formula	case	functional	remark	+2/0 CTL relative to the In0.5Ga0.5As VBM [eV]
V_P-H complex near the interface of coherently strained In0.5Ga0.5As on InP(001)	2.3 Å into the InP from interface 1	DFT-r2SCAN	one site in one model; the same calculation in HSE06 missed its lab check	0.02